Computed values

r2SCAN-D4//ωB97X-D3(BJ) run on gas-phase dissociative electron attachment e⁻ + GeCl3(OtBu) → GeCl3 + OtBu⁻ (remark: not checked against measurements) finished: thermodynamic threshold (T = 0 K) = 1.71 eV